DFT results

a free-standing (111) film of 5 cation layers cut from monoclinic (P21/c) ZrO2 (with 4 × (O replaced by NH) on each face per 49 Å² cell) was studied in LDA on r2SCAN+rVV10 geometries (remark: not checked against measurements; sensitive to the arrangement of H), where its magnitude of the difference between its faces' vacuum levels equals 0.00 eV.
Interstitial N in CuAl2 (I4/mcm) (under 1 bar each of NH3 and H2, if no compound forms) was studied in PBEsol on rescaled r2SCAN geometries (remark: not checked against measurements; beyond the dilute limit, so only a formal value), where its log10 of the solubility in N atoms per host atom (100 °C) equals 5.7, its log10 of the solubility in N atoms per host atom (400 °C) equals 3.4 and its log10 of the solubility in N atoms per host atom (800 °C) equals 2.6.
Within r2SCAN, an O atom (bonded to 1 In and 3 Zn; 3.12 Å from the defect) at an O vacancy holding one H (charge -1; as H on metal; the missing O was bonded to 1 Ga and 3 Zn; nearest metals Zn at 1.4 Å, Zn at 1.4 Å, Zn at 1.6 Å, Zn at 3.4 Å and Zn at 3.4 Å) in amorphous oxide with a metal composition of In:Ga:Zn = 1:3:6 (remark: not checked against measurements; a learned potential made the glass; metals trap two of the electrons, and in HSE06 such forms are almost never as stable as charge +1; without the cell's charged background, about 0.2 eV higher per unit of positive charge; with the core hole its sign may differ) is found to have an initial-state O 1s binding-energy shift (relative to its element's mean in the defect-free film) of -0.03 eV and an initial-state O 1s binding-energy shift (relative to the same atom without the defect) of -0.07 eV.
dissociation of adsorbed AlH$_3$(N(CH$_3$)$_3$) into adsorbed AlH$_3$ and adsorbed N(CH$_3$)$_3$ on Al/Rh-terminated RhAl(110) was studied in harmonic transition-state theory on RPBE//rev-vdW-DF2 (remark: it probably has a faster way to split), where its log10 of the forward rate constant in s⁻¹ (200 °C) equals 6.0, its log10 of the forward rate constant in s⁻¹ (300 °C) equals 7.4, its log10 of the forward rate constant in s⁻¹ (400 °C) equals 8.4, its log10 of the backward rate constant in s⁻¹ (300 °C, per site at unit coverages) equals 10.5 and its log10 of the reaction probability per collision from the gas (300 °C) equals 0.0.
The reaction MoF6 → MoF5* + F* (dissociative adsorption) on bare Al(111) surface (1.10 nm² cell) was studied in transition-state theory on rev-vdW-DF2//r2SCAN+rVV10 (remark: r2SCAN+rVV10 missed its lab check on barriers; a barrierless path may exist), where its log10 of the rate constant of crossing the barrier in s⁻¹ (from the adsorbed state, 100 °C) equals 9.5, its log10 of the rate constant of crossing the barrier in s⁻¹ (from the adsorbed state, 200 °C) equals 10.2, its log10 of the rate constant of crossing the barrier in s⁻¹ (from the adsorbed state, 300 °C) equals 10.7 and its log10 of the rate constant of crossing the barrier in s⁻¹ (from the adsorbed state, 400 °C) equals 11.1.
Within r2SCAN+rVV10, CO/m-HfO$_2$(001) (clean surface) (coverage 0.95 per nm², intact) (remark: the surface is metastable, as it has a lower form; a bond of the surface opens) is found to have a shortest bond from adsorbate C to surface Hf of 2.23 Å, a shortest bond from adsorbate O to surface Hf of 2.10 Å, a shortest bond from adsorbate C to surface O of 1.32 Å and a largest change in C-O bond length on adsorption of 0.142 Å.
interstitial C at the asymmetric 61.9° grain boundary (1 -5 5)/(-7 -1 1) (Σ17) in bcc Mo (site ranked 48 of 64 from the most stable by a learned potential, 0.71 solute atoms per nm²) was studied in r2SCAN + Landauer transport (remark: this method missed its lab check on pure metals' clean boundaries), where its specific resistance added to the clean boundary's equals 0.057 fΩ m², its specific resistance equals 1.01 fΩ m², its mean electron reflection probability (incident from the (1 -5 5) grain) equals 53.5 %, its mean electron reflection probability (incident from the (-7 -1 1) grain) equals 56.1 % and its Landauer conductance per area equals 0.5434 ×10¹⁵ S/m².
an isolated Ru adatom at the A-type step (square microfacet) of Cu(111) was studied in PBEsol (remark: the same calculation in r2SCAN+rVV10 missed its lab check on metal adatoms; the adatom is metastable, as it's lower once it enters or rearranges the surface), where its adsorption energy at the step's foot, from the free atom (negative if bound) equals -5.190 eV.
An O atom (bonded to 1 In and 2 Ga; 3.02 Å from the defect) at an O vacancy (charge 0; the missing O was bonded to 2 In and 1 Ga; nearest metals Ga at 1.7 Å, In at 1.9 Å, In at 2.0 Å, Ga at 3.7 Å and In at 3.7 Å) in amorphous In-Ga oxide (In:Ga = 1:1) was studied in r2SCAN (remark: such values missed their lab check; a learned potential made the glass; the structure isn't a minimum in HSE06), where its quadrupole coupling C_Q of ¹⁷O equals 5.85 MHz and its field-gradient asymmetry η equals 0.31.
wurtzite AlN co-doped with Ca (8.33% of cation sites) and Ti (8.33% of cation sites) (stress-free, one quasi-random Al40Ca4Ti4N48 cell) was studied in LDA, where its static permittivity perpendicular to c (at fixed strain) equals 9.40 and its static permittivity along c (at fixed strain) equals 11.88.
Within r2SCAN+rVV10, H$_2$O on clean Ta(110) (coverage 0.81 per nm², reacted: split into OH (on Ta) and H (on Ta), 1 O-H bond opened) (remark: this method missed its lab check; other products may be lower) is found to have a reactive adsorption energy from the gas (negative if exothermic) of -3.48 eV.
Within PBEsol, Ta at the [1$\bar{2}$10](10$\bar{1}$3) STGB in hcp Ru (tilt axis [1$\bar{2}$10], boundary plane (10$\bar{1}$3)) (one solute atom per 0.67 nm²) (remark: only its sign in r2SCAN was checked against measurements) is found to have a Rice-Wang change in the work of separation per solute atom (negative if embrittling) (solute at its most stable site on either fracture surface) of 0.18 eV.
Within rev-vdW-DF2//r2SCAN+rVV10, the reaction Al* + PMe3(g) → Al(PMe3)* at a top Al atom (originally bonded to 5 F) on fivefold-coordinated site on the α-AlF$_3$ (01$\bar{1}$2) surface (1.92 nm² cell) (remark: not checked against measurements) is found to have a reaction energy of the ligand's uptake of -1.91 eV.
The reaction O-[C3H9Si]* + Ir(acac)3 → O-Ir(acac)2* + [C3H9Si]acac (Ir(acac)3 = tris(acetylacetonato)iridium) at a full inhibitor layer of (dimethylamino)trimethylsilane (bound by SiMe3(NMe2) + H* → SiC3H9* + C2H7N; 2.8 per nm²) on amorphous SiO$_2$ with 4.1 OH per 100 Å² of surface (1.45 nm² cell) was studied in ωB97M-V//r2SCAN+rVV10 (remark: not checked against measurements; from a constrained structure, not a true saddle; one patch of a glass that a learned potential made; the slab has a lower form), where its transition-state energy (relative to the separated reactants) equals 3.64 eV.
SiF$_4$ on Si$_{0.5}$Ge$_{0.5}$(100)-(2×1):H, one H on every dimer atom (coverage 0.82 per nm², intact) was studied in r2SCAN+rVV10 (remark: one random arrangement of the alloy), where its deformation energy of the surface equals 0.00 eV, its deformation energy of the adsorbate equals 0.00 eV, its interaction energy of the deformed adsorbate and surface equals -0.26 eV, its nonlocal dispersion term of the adsorption energy equals -0.17 eV, its zero-point energy change on adsorption equals 0.01 eV and its highest harmonic wavenumber of the adsorbate equals 1021 cm-1.
Within LAK on r2SCAN geometries, an O atom (bonded to 1 In and 2 Ga; to 2 In and 2 Ga without the defect; 3.05 Å from the defect) at an O vacancy holding one H (charge +1; as H on metal; the missing O was bonded to 2 In and 2 Zn; nearest metals In at 2.2 Å, Zn at 2.3 Å, Zn at 3.2 Å, In at 3.3 Å and Ga at 3.5 Å) in underdense amorphous InGaZnO$_4$ of density 5.24 g/cm³ (remark: such values missed their lab check; a learned potential made the glass; includes a lasting rearrangement of the glass) is found to have a quadrupole coupling C_Q of ¹⁷O of 4.09 MHz.
transition state 1 of the Si(NH$_2$)F$_2$-NH$_2$ + HF$_2$⁻ reaction in water (Si-N cleavage, silicon nitride cluster model) (3 further explicit waters, etchant at 1 mol/L, associative path; at this point: Si-F forms) was studied in B3LYP-D4/C-PCM, where its Si-N distance (bond to the leaving group) equals 1.694 Å, its magnitude of the imaginary frequency equals 34 cm-1, its Si-F distance (forming bond) equals 3.016 Å and its angle between the forming bond and the bond to the leaving group equals 68 degrees.
The I1 stacking fault on (0001) in CdSe (P63mc) (repeated every 53 Å) was studied in r2SCAN (remark: not checked against measurements), where its calculated band gap without the fault equals 1.111 eV.
the aqueous Si(OSiH$_3$)(OH)$_2$-OSiH$_3$ + H$_3$PO$_4$ reaction (Si–O cleavage, SiO$_2$ cluster model) (3 further explicit waters, etchant at 1 mol/L, associative path) was studied in LC-ωPBE-D3(BJ)/SMD//B3LYP-D4 (remark: this method missed its lab check), where its Gibbs energy of the reactant complex relative to the separated reactants (25 °C) equals 21.9 kJ/mol, its Gibbs energy of the first intermediate relative to the separated reactants (adduct, 25 °C) equals 51.4 kJ/mol, its Gibbs energy of the second transition state relative to the separated reactants (H transfer, 25 °C) equals 64.3 kJ/mol, its Gibbs energy of the second intermediate relative to the separated reactants (adduct, 25 °C) equals 64.0 kJ/mol and its Gibbs energy of the product complex relative to the separated reactants (25 °C) equals 23.8 kJ/mol.
Within DD-RSH-CAM, an yttrium-on-silicon substitution ($\mathrm{Y_{Si}}$) in 4H-silicon carbide (on the 2a site with 4 C neighbours at a mean 1.88 Å) is found to have a distance from the Y atom to its nearest neighbour, C (charge +1) of 2.21 Å, a displacement of the Y atom from the lattice site (charge +1) of 0.23 Å, a distance from the Y atom to its nearest neighbour, C (charge 0) of 2.20 Å, a displacement of the Y atom from the lattice site (charge 0) of 0.20 Å, a distance from the Y atom to its nearest neighbour, C (charge -1) of 2.20 Å and a displacement of the Y atom from the lattice site (charge -1) of 0.08 Å.
MoO2Cl2 adsorbed on a full inhibitor layer of acetic acid (bound by AcOH + OH* → C2H3O2* + H2O; 4.1 per nm²), less one molecule per cell, on amorphous TiO$_2$ with 4.1 OH per 100 Å² of surface (1.46 nm² cell, gas at 10 Pa) was studied in transition-state theory on rev-vdW-DF2//r2SCAN+rVV10 (remark: not checked against measurements; one patch of a glass that a learned potential made; with estimated vibrations), where its log10 of the equilibrium fractional coverage by the intact molecule, ignoring reactions (400 °C) equals -8.1.
tetragonal (P42/nmc) ZrO2 with Ti on 6.25% of the cation sites (clamped to the polar phase's (111) plane at +3% biaxial strain, in its own lowest orientation, one quasi-random Zr30Ti2O64 cell) was studied in r2SCAN+rVV10 (remark: the tetragonal cell is distorted, and is tetragonal only on average), where its volume per cation site equals 34.36 Å³ and its mean in-plane stress (positive if tensile) equals 3.8 GPa.
Within ωB97M-V/SMD//B3LYP-D4, wet-chemical Ge-Si bond oxidation in SiGe (Ge(SiH$_3$)(OH)$_2$-SiH$_3$ cluster) by aqueous H$_2$O$_2$ containing HF (3 further explicit waters, etchant at 1 mol/L, its parts already together, multistep oxidation) (remark: this method missed its lab check; the change with temperature is unreliable; ωB97M-V's barriers for Ge and SiGe are far above those from measured etch rates) is found to have a Gibbs energy barrier at 80 °C (largest rise from the reactants or any minimum reached first) of 71.1 kJ/mol and a log10 of the Eyring rate per bond in s⁻¹ (80 °C, 1 mol/L of preassociated etchant) of 2.3.
A Cl atom (bonded to B, and to Ti of the surface; one of 3 alike) of intact adsorbed BCl3 on pristine TiN (100) facet (coverage 0.86 per nm²) was studied in PBEsol ΔSCF on r2SCAN+rVV10 geometries (remark: not checked against measurements), where its core-level Cl 2p3/2 binding-energy shift (relative to Cl bonded to B in gaseous BCl3, after adding the adsorbate-free surface's work function) equals -3.92 eV.
gaseous Se(iPr)Cl was studied in PBE0-D3(BJ), where its dipole moment equals 2.50 D, its HOMO energy equals -6.44 eV, its calculated HOMO-LUMO gap equals 4.58 eV, its zero-point energy equals 250.0 kJ/mol, its standard entropy at 298 K equals 355 J/(mol K) and its harmonic wavenumber of the strongest infrared band equals 3047 cm-1.
Within PBEsol on r2SCAN+rVV10 geometries, an MFM capacitor of tetragonal (P4mm) BaTiO$_3$ (001) with its Ni-terminated NiAl(001) top and bottom electrodes shorted (16 cation planes thick, ending in TiO2 below and BaO above, CsCl-type NiAl strained to fit the film, abrupt single-domain model, polarized toward the top interface, reached by spontaneous reversal from the opposite polarity) (remark: the same calculation in HSE06 missed its lab check; a band edge is near the Fermi level in r2SCAN+rVV10, so carriers may spill into the film) is found to have an electron barrier (interface that the polarization points away from) of 0.20 eV, an electron barrier (interface that the polarization points toward) of 0.14 eV, a hole barrier (interface that the polarization points away from) of 1.62 eV and a hole barrier (interface that the polarization points toward) of 1.69 eV.
Within PBEsol, rhombohedral lithium tantalate (LiTaO$_3$) (R3c) (LiNbO3-type structure, in tension along [2-1-10], other stresses relaxed) (remark: not checked against measurements) is found to have an engineering tensile strain at the peak stress of 8.7 %.
Mg_Si at the 30° Shockley partial in cubic silicon (Si) (Fd$\bar{3}$m) (Burgers vector 1/6⟨112⟩, line along ⟨110⟩, glide plane (111), core structure: glide set, with its core atoms paired along the line, one defect per 15.4 Å of line) was studied in r2SCAN (remark: this method missed its lab check), where its binding energy to the dislocation (positive if they attract, Fermi level at mid-gap, charge 0 at the core and -1 in the bulk) equals 0.99 eV, its binding energy to the dislocation (positive if they attract, charge 0) equals 1.11 eV, its binding energy to the dislocation (positive if they attract, charge -1) equals 0.94 eV and its binding energy to the dislocation (positive if they attract, charge -2) equals 0.75 eV.
Within r2SCAN, O on N's site next to interstitial H in Si2N2O (Cmc21) (charge 0, C1 symmetry, atom: the defect's O, with 2 Si as neighbours) is found to have a single-atom (Einstein) wavenumber (stiffest axis, with all other atoms held) of 909 cm-1, a single-atom (Einstein) wavenumber (middle axis, with all other atoms held) of 549 cm-1 and a single-atom (Einstein) wavenumber (softest axis, with all other atoms held) of 325 cm-1.
An O atom (bonded to 3 Ga; 3.03 Å from the defect) at an O vacancy (charge +2; the missing O was bonded to 2 Ga and 2 Zn; nearest metals Ga at 1.8 Å, Zn at 2.3 Å, Zn at 2.6 Å, Ga at 2.6 Å and Zn at 3.0 Å) in amorphous Ga-Zn oxide (Ga:Zn = 2:1) was studied in HSE06 on r2SCAN geometries (remark: such values missed their lab check; a learned potential made the glass; includes a lasting rearrangement of the glass), where its quadrupole coupling C_Q of ¹⁷O equals 6.14 MHz.
Within ωB97M-V//ωB97X-D3(BJ), gas-phase cleavage of the parent ion HfHCl⁺ into the fragment ion HfH⁺ and atomic Cl (remark: not checked against measurements; spin-contaminated) is found to have a dissociation energy at 0 K of 4.69 eV.
Within HISS, a Si dangling bond (backed by three O) near the interface of SiO2 on Si(110) (model 2) (3.5 Å into the amorphous SiO2 from interface 1, Fermi level at the VBM of Si, against H2 molecules) (remark: one site in one model; not checked against measurements) is found to have a formation energy from the H-passivated site (charge 0) of 1.93 eV and a formation energy from the H-passivated site (charge -1) of 4.31 eV.